Simulation summary

AgCuF6 (R-3), (11-20) surface, 13.1 Å film
functional: PBEsol
vacuum work function: 8.8 eV

Cu8Sb, (110) thin film, approximately 11 Å thick, with Mn on the outermost Cu sites
functional: r2SCAN
vacuum work function: 4.4 eV